Calculated properties

formula  space group  system  theory  remark  surface energy [J/m²]
VWMoRu (1 1 0)  F-43m  8.7 Å thick film  HSE06  doubtful: it includes the strain energy of another functional's geometry  3.05